Computed values

* indium(III) phosphide (InP), substitutional boron on the indium site next to an interstitial hydrogen atom, charge 0, spin 1/2, about C3v symmetry, nucleus: P with 1 H at 1.94 Å and 3 In at 2.54 Å, with the most spin: PBEsol on HSE06 geometries (remark: this charge is never the stable one; the isotropic part lacks core polarization; in a test radical the isotropic part was over 25% off the all-electron value) ³¹P isotropic hyperfine interaction a_iso 390 MHz, ³¹P anisotropic hyperfine coupling constant b (A∥ = a + 2b) 166 MHz